Calculated properties

r2SCAN, against HSE06's band edges predicts that interstitial F in ZrSiO4 [I41/amd] has a defect's acceptor level, above the valence-band top of 2.27 eV.

r2SCAN meta-GGA predicts that AuNb [No. 67] has a volume of 18 Å³ per atom.